{"formula": "Ba2Au3ZnSn4", "sg": "P-4m2, no. 115", "xc": "r²SCAN", "ε2^inter(3 eV)": 13, "ε2^inter(5 eV)": 6.1}
{"formula": "Mg2Cr2O7", "sg": "P-1, no. 2", "xc": "HSE06", "maximum magnitude of the atomic-sphere moment μ(Cr) [Bohr magnetons]": 1.54}